DFT results

compound & space group & theory & mean Bader basin volume (La) [Å³] & mean Bader basin volume (Rh) [Å³] & mean Bader basin volume (Ga) [Å³] & mean Bader basin volume (As) [Å³] \\
\hline
La2Rh4GaAs3 & P-4m2 & r2SCAN meta-GGA & 20.7 & 18.9 & 14.1 & 18.1 \\